First-principles data

- isolated H2 molecule on unsupported graphene with a V_6 pore (one hexagon removed) lined by 6 O atoms in place of C: HSE06-D3(BJ) on r²SCAN+rVV10 geometries (remark: r2SCAN+rVV10 missed its lab check on the few such cases measured; partly strain, at r2SCAN+rVV10's lattice constant) transition-state energy E_TS for crossing the membrane, relative to the free gas 0.010 eV, permeation barrier height E(TS) − E(physisorbed) 0.080 eV